DFT results

Zn$_3$GeTe$_5$ (space group P1, no. 1), neutral V$_\text{Ge}$ by r2SCAN+rVV10 => ΔM$_{tot}$ per vacancy 0.00 Bohr magnetons
CuBaSi (space group Immm, no. 71) by r2SCAN meta-GGA => density 4.75 g cm⁻³, cohesive energy of the solid 3.84 eV per atom, N(E$_F$) 0.301 per eV per atom
PbCaSiO$_5$ (space group C2/c, no. 15) by HSE06 hybrid DFT => calculated minimum direct band gap 3.53 eV
TcKO$_4$ (space group Pbcn, no. 60) by r2SCAN+rVV10 => bulk modulus B$_0$ 24 GPa
Bi$_3$La$_2$Ba$_2$ (space group R-3m, no. 166) by r2SCAN meta-GGA (remark: the magnetic order is undecided) => magnetic moment per atom 0.1 μB/atom
Al$_2$PtOs$_3$ZrHfSr (space group Pmmn, no. 59) by DFT (PBEsol) => density 11.83 g cm⁻³, E$_{compound}$ − E$_{competing}$ phases 57 meV per atom, N(E$_F$) 0.42 per eV per atom
MgPd4 (space group I4/m), (121) surface by r2SCAN meta-GGA => E$_{surf}$ 1.4 J m-2
Ca$_{27}$SiC$_{26}$Se$_9$ (space group P3m1, no. 156) by B3LYP => magnetic moment per atom 0.0 μB/atom
Ru14B9 (space group P-6) by r2SCAN meta-GGA => rigidity modulus 166 GPa, E-modulus 425 GPa
AlRb$_3$O$_3$ (space group P-1, no. 2) by r2SCAN meta-GGA => atomic volume 21 A^3/atom
SnIn$_4$Pt$_3$ (space group R-3m, no. 166) by r2SCAN+rVV10 => E$_{form}$ -0.5 eV per atom
Ti2VC3 (space group C2/m) by r2SCAN meta-GGA => atomic volume 10 A^3/atom